1. La5SiTe4 (space group I4/m), Ba substituting for La (next to 2 Si and 4 Te), 1 in 20: HSE12s density of states within about 0.4 eV of the Fermi level 0.438 states/eV per atom
2. CsCr5S8 (space group C2/m): BEEF-vdW (remark: not the ground state) largest spin moment on one atom 2.974 μB
3. MgSc3Pt2 (space group Pmc21), neutral vacant Pt site (Va_Pt) (next to 4 Mg and 5 Sc), 24-site supercell, all Δμ = 0 relative to the elemental phases: optB88-vdW (remark: doubtful: it includes the strain energy of another functional's geometry) defect formation energy 3.44 eV
4. Au4Ag3CdIn (space group Cm): r2SCAN+rVV10 density of states within about 0.4 eV of the Fermi level 0.289 states/eV per atom
5. Sn3Ge5Se3Te5 (space group Pm), Bi on the Sn site (Bi_Sn) (site 3 of 3), substituted fraction x = 1/6: r2SCAN lattice constant a 9.029 Å, lattice constant b 4.186 Å, lattice constant c 12.27 Å, mean distance from the doped site to its 6 nearest neighbours 3.181 Å, change in volume per atom -0.806 %
6. ScTi2Co3 (space group P4/mmm), (101) surface, 11.3 Å film: PBEsol net moment 0.14 μB per atom
7. Hf3RhCo2Al3, (10-10)-oriented slab, thickness ≈ 12 Å, indices referred to the ordered cell: HISS density of states within about 0.2 eV of the Fermi level 0.528 states/eV per atom
8. L12 NbRu3: TASK density of states within about 0.4 eV of the Fermi level 1.003 states/eV per atom
9. Na3TeF (space group R-3m), As on the Te site (As_Te), substituted fraction x = 1/7: r2SCAN net spin moment of the cell 1 μB, largest spin moment on one atom 0.313 μB
10. Ta4AlSi(100) surface (space group I422), 6.2 Å thin film: r2SCAN+SOC surface energy 3.25 J/m²
11. HfRhPtIn(100) surface (space group I-4m2), 8.4 Å thin film: r2SCAN mean distance to the nearest neighbour 2.736 Å, distance between the film's outermost nuclei 7.032 Å, shortest distance between two atoms 2.616 Å
12. TiTa2VSi8 (space group C2), neutral H in an interstitial position (H_i), calculated in a cell of 36 atoms: PBEsol density of states within about 0.4 eV of the Fermi level 0.438 states/eV per atom